Cs3Mo2I9 [P63/mmc]; r2SCAN+U+rVV10; mean Bader charge on cesium atoms: 0.84 e; mean Bader charge on molybdenum atoms: 1.23 e; mean Bader charge on iodine atoms: -0.55 e
Rb2LiInAs2 [Ibam]; r2SCAN+rVV10 shifted to the HSE06 gap; theoretical offset of the absorption onset above the band gap: 0.21 eV; E_onset (direct absorption, α = 10/μm): 2.32 eV; absorption coefficient at 589 nm from direct transitions: 4.7 per μm; ideal solar cell efficiency for a 0.5 μm thick absorber with direct absorption only: 25.5 %
Nb2ZnIn [No. 139]; DFT-r2SCAN; density ρ: 8.60 g/cc
BaSbF5 [No. 57]; r2SCAN shifted to the HSE06 gap; long-wavelength refractive index: 1.60; optical permittivity ε_opt: 2.55; n at 589 nm: 1.62; Δn (long-wavelength limit): 0.041; optical anisotropy Δn (589 nm): 0.043; Abbe value: 47